Computed values

compound  symmetry  theory  result
tetragonal NiNb₂O₆  P4₂/mnm, no. 136  r²SCAN+U  magnetic moment 0.00 μB/atom
hexagonal BaLa₃S₄  P6₃/mmc, no. 194  r²SCAN+rVV10  volume per atom 26.7 Å3/atom